First-principles data

formula	system	functional	effective coordination number of nitrogen	average bond length of N [Å]
layered hexagonal (held flat) AlN with Mg on 12.5% of the cation sites and Hf on 12.5% of the cation sites, with the dopants filling adjacent basal planes in turn	stress-free, Al36Mg6Hf6N48 cell	r2SCAN+rVV10	4.7	1.997
AlN in the flat-layer P6_3/mmc-type hexagonal structure (planarity imposed), with Ga on 16.7% and Lu on 16.7% of cation sites	zero external stress, random alloy modelled by one Al32Ga8Lu8N48 SQS	r2SCAN+rVV10	4.3	1.990